{"compound": "S added to a Ga dangling bond backed by two As and one O, near the interface between Al₂O₃ and the cation-terminated (001) face of In₀.₅Ga₀.₅As", "system": "0.4 Å into the In₀.₅Ga₀.₅As from interface 1, its upper cation-terminated (001) face against Al₂O₃", "method": "TASK", "remark": "one site in one model; one charge is only metastable; a lower structure may be missing; the passivant also bonds to other atoms; the same calculation in HSE06 missed its lab check", "0/-1 CTL relative to the In₀.₅Ga₀.₅As VBM [eV]": -0.42}
{"compound": "P vacancy with added F near the interface of pseudomorphic In₀.₅Ga₀.₅As on InP(001)", "system": "z = 2.3 Å into InP, with z = 0 at interface 1", "method": "TASK", "remark": "one site in one model; one charge is only metastable; includes a wider rearrangement of the stack; the same calculation in HSE06 missed its lab check", "+1/0 CTL relative to the In₀.₅Ga₀.₅As VBM [eV]": -0.10}
{"compound": "an As vacancy near the interface of pseudomorphic In0.5Al0.5As on In0.5Ga0.5As(001)", "system": "6.6 Å into the In0.5Ga0.5As from interface 1, at a site bonded to 2 Ga + 2 In", "method": "HSE06", "remark": "one site in one model; one charge is only metastable; the defect moves or rebonds away from this site; not converged with the cell's size; this method missed its lab check", "-1/-3 CTL relative to the In₀.₅Ga₀.₅As VBM [eV]": 1.08, "thermodynamic transition level (-1/-3), energy below the conduction band edge of In₀.₅Ga₀.₅As [eV]": -0.56, "-1/-3 CTL relative to the In₀.₅Al₀.₅As VBM [eV]": 1.3, "thermodynamic transition level (-1/-3), energy below the conduction band edge of In₀.₅Al₀.₅As [eV]": 0.03, "-2/-3 CTL relative to the In₀.₅Ga₀.₅As VBM [eV]": 0.99, "thermodynamic transition level (-2/-3), energy below the conduction band edge of In₀.₅Ga₀.₅As [eV]": -0.47}